First-principles data

CsK$_{3}$Ac$_{4}$Cl$_{16}$ (R-3m, #166) | N12 (remark: doubtful: it includes the strain energy of another functional's geometry) | mixing energy relative to KAcCl$_{4}$ and CsAcCl$_{4}$ in the Fd-3m structure: -0.442 meV atom⁻¹